DFT results

With TPSS, we obtain for wurtzite CdSe (+1.5% [11-20] uniaxial strain, lateral dimensions fixed) a computed direct gap Eg,dir of 0.784 eV. Experimentally, unstrained CdSe (α, P63mc) has a band gap of 1.74 eV (298 K).